Simulation summary

Compound	Space group	Case	Functional	Remark	Energy of the overall reaction per atom removed [eV]
crystalline AlF3	R-3c	etch reaction AlF3(s) + 2 pyridine(g) → AlF3(py)2(g) (py = pyridine)	ωB97M-V//r²SCAN+rVV10	only r2SCAN+rVV10 has a lab check's verdict	0.48
ZnF2(110)	-	reaction Zn* + 2 F* + 2 Al(CH3)3(g) → Zn vacancy + Zn(CH3)2(g) + 2 AlF(CH3)2(g) at a top Zn atom (originally bonded to 5 F), 1.65 nm² cell	RPBE//r²SCAN+rVV10	r2SCAN+rVV10 missed its lab check on which materials etch	-0.60
crystalline LaF3	P-3c1	etch reaction LaF3(s) + 2 CH4(g) → LaF(CH3)2(g) + 2 HF(g)	rev-vdW-DF2//r²SCAN+rVV10	only r2SCAN+rVV10 has a lab check's verdict	9.58
HfO2(-111) (monoclinic, chlorinated surface, 9.2 Cl/nm²)	-	reaction Hf* + 4 Cl* + Htfac(g) → Hf vacancy + HfCl3(tfac)(g) + HCl(g) (tfac = trifluoroacetylacetonate) at a top Hf atom (originally bonded to 4 O and 3 Cl), surface unit cell of 1.31 nm²	r²SCAN+rVV10	this method missed its lab check on which materials etch; includes the strain of a crowded layer; may include a rearrangement of the surface	1.22
YF3(010)	-	reaction Y* + 3 F* + PMe3(g) → Y vacancy + YF3(PMe3)(g) at a top Y atom (originally bonded to 8 F), 1.66 nm² cell	RPBE//r²SCAN+rVV10	not checked against measurements	2.55
(100) crystal plane of beta-phase ZrF4, as a surface	-	reaction Zr* + 4 F* + SiBr4(g) → Zr vacancy + ZrF3Br(g) + SiFBr3(g) at a top Zr atom (originally bonded to 6 F), surface unit cell of 1.54 nm²	ωB97M-V//r²SCAN+rVV10	r2SCAN+rVV10 missed its lab check on which materials etch	3.17
Al2O3(0001) (α phase, bare surface)	-	reaction Al* + 3 HCl(g) + NH3(g) → Al vacancy holding 3 H + AlCl3(NH3)(g) at a top Al atom (originally bonded to 3 O), surface unit cell of 1.37 nm²	HSE06-D3(BJ)//r²SCAN+rVV10	not checked against measurements	-2.90
crystalline ZrF4	C2/c	etch reaction ZrF4(s) + 2 CH3OH(g) → ZrF2(OCH3)2(g) + 2 HF(g)	RPBE//r²SCAN+rVV10	only r2SCAN+rVV10 has a lab check's verdict	1.30
CuCl2(001)	-	reaction Cu* + 2 Cl* + 2 HCOOH(g) → Cu vacancy + Cu(HCOO)2(g) + 2 HCl(g) at a top Cu atom (originally bonded to 4 Cl), surface unit cell of 1.67 nm²	rev-vdW-DF2//r²SCAN+rVV10	r2SCAN+rVV10 missed its lab check on which materials etch; a lower magnetic state may exist; its electronic state is in doubt	3.21
crystalline CoCl2	R-3m	etch reaction CoCl2(s) + CH4(g) → CoCl(CH3)(g) + HCl(g)	HSE06-D3(BJ)//r²SCAN+rVV10	only r2SCAN+rVV10 has a lab check's verdict	4.27
crystalline SnF4	I4/mmm	etch reaction SnF4(s) + 2 Hhfac(g) → SnF2(hfac)2(g) + 2 HF(g)	rev-vdW-DF2//r²SCAN+rVV10	only r2SCAN+rVV10 has a lab check's verdict	0.93
Cu bulk	Fm-3m	etch reaction Cu(s) + 2 HCl(g) + 2 N2H4(g) → CuCl2(N2H4)2(g) + H2(g)	RPBE//r²SCAN+rVV10	only r2SCAN+rVV10 has a lab check's verdict	-0.63
clean bixbyite Y2O3(111)	-	reaction Y* + 3 HCl(g) + CO(g) → Y vacancy holding 3 H + YCl3(CO)(g) at a top Y atom (originally bonded to 5 O), surface unit cell of 1.94 nm²	HSE06-D3(BJ)//r²SCAN+rVV10	not checked against measurements	-0.79
amorphous HfOF2	-	reaction Hf* + 4 F* + CH4(g) → Hf vacancy + HfF3(CH3)(g) + HF(g) at a top Hf atom (originally bonded to 6 F), 1.39 nm² cell	rev-vdW-DF2//r²SCAN+rVV10	r2SCAN+rVV10 missed its lab check on which materials etch; one site of one small amorphous model	4.46
pristine wurtzite ZnO(10-10)	-	reaction Zn* + 2 HCl(g) + pyridine(g) → Zn vacancy holding 2 H + ZnCl2(py)(g) (py = pyridine) at a top Zn atom (originally bonded to 3 O), surface unit cell of 1.34 nm²	RPBE//r²SCAN+rVV10	not checked against measurements	-2.33
bulk AgCl	Fm-3m	etch reaction AgCl(s) + HNMe2(g) → Ag(NMe2)(g) + HCl(g)	ωB97M-V//r²SCAN+rVV10	only r2SCAN+rVV10 has a lab check's verdict	4.25